First-principles data

hexagonal AcN (P63mc, no. 186), +0.75% (0001) biaxial strain | DFT-PBEsol | lowest zone-center optical phonon frequency (negative if imaginary) 63.68 cm^-1
rhombohedral ordered PbS0.75Se0.25 (R-3m, no. 166), -3% biaxial strain parallel to (0001), zero out-of-plane strain | optB88-vdW | total energy per atom referenced to zero strain 19.33 meV/atom | ⟨σ∥⟩ (tension positive) -3.883 GPa